compound & symmetry & theory & E$_{f}$ [eV per atom] \\
\hline
KAuTe & F$\bar{4}$3m & HSE & -0.4 \\